| crystal | system | theory | remark | b(⁹¹Zr) (axial hf coupling, A∥ = a + 2b) [MHz] |
|---|---|---|---|---|
| baddeleyite (O2Zr) | substitutional Cl on the O site next to substitutional Nb on the Zr site (ClO–NbZr), charge -1, spin 1/2, on the O site with 3 Zr at a mean 2.09 Å, about C1 symmetry, nucleus: Zr with 6 O at 2.03 to 2.26 Å and 1 Cl at 2.61 Å, 3.62 Å from the atom with the most spin | r²SCAN on HSE06 geometries | hardly checked against measurements for such a metal; the isotropic part lacks core polarization; in a test radical the isotropic part was over 25% off the all-electron value | -0.80 |